First-principles data

Crystal  Symmetry  Case  Theory  Result
MgScPt  Cmcm, No. 63  -3% (001) biaxial strain  BEEF-vdW  electronic DOS in a window of about ±0.2 eV centered on the Fermi energy 0.668 states/eV per atom; E(ε) − E(0) 18.03 meV atom⁻¹; half-trace of the in-plane stress tensor (compression negative) -5.055 GPa
HfMoS₃Te  P3m1, No. 156  (0001) in-plane biaxial strain of +1.6%, no out-of-plane cell relaxation  r²SCAN  electronic DOS in a window of about ±0.2 eV centered on the Fermi energy 0.321 states/eV per atom
CaZn₂  Imma, No. 74  -  HSE  electronic DOS in a window of about ±0.2 eV centered on the Fermi energy 0.413 states/eV per atom
Ni₄PtAl₅  P4/mmm, No. 123  -  optB88-vdW  electronic DOS in a window of about ±0.2 eV centered on the Fermi energy 0.389 states/eV per atom
VRu₂  Immm, No. 71  (100) in-plane biaxial strain of +1.6%, no out-of-plane cell relaxation  rev-vdW-DF2  electronic DOS in a window of about ±0.2 eV centered on the Fermi energy 1.426 states/eV per atom; mean magnitude of the group velocity on the Fermi surface 3.186 10⁵ m/s
Zr₆N  P3̄1m, No. 162  -  HSE  electronic DOS in a window of about ±0.2 eV centered on the Fermi energy 0.535 states/eV per atom
Ta₂TiC₃  Immm, No. 71  -  rSCAN  electronic DOS in a window of about ±0.2 eV centered on the Fermi energy 0.292 states/eV per atom
B19 MoPt  -  -  GGA-PBEsol  electronic DOS in a window of about ±0.2 eV centered on the Fermi energy 0.737 states/eV per atom; mean magnitude of the group velocity on the Fermi surface 3.722 10⁵ m/s
TiHf3  P4/mmm  -  HSE  electronic DOS in a window of about ±0.2 eV centered on the Fermi energy 1.222 states/eV per atom; mean magnitude of the group velocity on the Fermi surface 3.162 10⁵ m/s
CoCu₅  Cmmm, No. 65  keeping the PdCu₅ lattice  HSE  electronic DOS in a window of about ±0.2 eV centered on the Fermi energy 0.258 states/eV per atom; spin polarization around the Fermi energy -7.26 %; maximum atom-resolved spin moment 2.016 μB
TiWAl  Cmcm, No. 63  keeping the VWAl lattice  optB88-vdW  electronic DOS in a window of about ±0.2 eV centered on the Fermi energy 0.767 states/eV per atom
Pd₇Sb  Fm3̄m, No. 225  -  HSE  electronic DOS in a window of about ±0.2 eV centered on the Fermi energy 0.750 states/eV per atom; arithmetic mean of the Voigt and Reuss shear moduli 29.28 GPa; E_VRH 83.10 GPa; single-crystal elastic constant C11 184.6 GPa; single-crystal elastic constant C12 164.8 GPa; single-crystal elastic constant C44 58.07 GPa
MgGa  R-3m  -  vdW-DF3-opt2  electronic DOS in a window of about ±0.2 eV centered on the Fermi energy 0.373 states/eV per atom; mean magnitude of the group velocity on the Fermi surface 11.23 10⁵ m/s
TaHf₃C₄  Pm3̄m, No. 221  -  r2SCAN-L  electronic DOS in a window of about ±0.2 eV centered on the Fermi energy 0.184 states/eV per atom
nickel monoaluminide  Amm2, No. 38  -  MGGAC  electronic DOS in a window of about ±0.2 eV centered on the Fermi energy 0.581 states/eV per atom
AgTlSe₂  R3̄m, No. 166  -1.2% (112̄0) biaxial strain  mBEEF  electronic DOS in a window of about ±0.2 eV centered on the Fermi energy 0.612 states/eV per atom; mean magnitude of the group velocity on the Fermi surface 4.950 10⁵ m/s; E(ε) − E(0) 1.682 meV atom⁻¹; half-trace of the in-plane stress tensor (compression negative) -0.958 GPa
Sc₂ZrAg₃  P4/mmm, No. 123  keeping the Sc₂ZrPd₃ lattice  vdW-DF-C09  electronic DOS in a window of about ±0.2 eV centered on the Fermi energy 0.954 states/eV per atom
Hf₂Mo₂C₃N  Pmmm, No. 47  -  BEEF-vdW  electronic DOS in a window of about ±0.2 eV centered on the Fermi energy 0.359 states/eV per atom
Ta5Nb  Cmmm  -  HSE  electronic DOS in a window of about ±0.2 eV centered on the Fermi energy 1.044 states/eV per atom; arithmetic mean of the Voigt and Reuss shear moduli 59.30 GPa; E_VRH 161.9 GPa; VRH Poisson's ratio 0.365; aggregate compressional wave velocity VP 4.278 km s⁻¹; polycrystalline transverse sound velocity 1.970 km s⁻¹
Ti₄NiAg  Cmmm, No. 65  keeping the Ti₄PdAg lattice  HSE  electronic DOS in a window of about ±0.2 eV centered on the Fermi energy 0.427 states/eV per atom
WCo  Pmma, No. 51  -  BLYP  electronic DOS in a window of about ±0.2 eV centered on the Fermi energy 0.855 states/eV per atom; mean magnitude of the group velocity on the Fermi surface 3.897 10⁵ m/s
Ba₂AuAl₇  P4̄m2, No. 115  -  r²SCAN  electronic DOS in a window of about ±0.2 eV centered on the Fermi energy 0.348 states/eV per atom
Ta₂RuV₂N₅  P3m1, No. 156  -  r²SCAN  electronic DOS in a window of about ±0.2 eV centered on the Fermi energy 0.356 states/eV per atom
CoNiCu  Imm2, No. 44  -  r²SCAN  electronic DOS in a window of about ±0.2 eV centered on the Fermi energy 0.928 states/eV per atom; mean magnitude of the group velocity on the Fermi surface 3.009 10⁵ m/s; spin polarization around the Fermi energy -70.17 %; maximum atom-resolved spin moment 1.986 μB